## SnZnSe2 (No. 122)
PBEsol0 results
theoretical Eg (direct): 1.979 eV